Q: What does HSE06 hybrid DFT give for the (Ga_Si–Zn_Si) defect complex in elemental silicon (charge 0, spin 1/2, about Cs symmetry, nucleus: Si with 4 Si at 2.35 to 2.36 Å, 2.35 Å from the atom with the most spin, mean of 2 alike) (remark: probably depends on the cell's size)?
A: The Voronoi atomic spin population ρ is 0.029 electrons, the PAW-sphere p spin population of the atom is 0.011 electrons and the d-orbital spin population in the atom's PAW sphere is 0.002 electrons.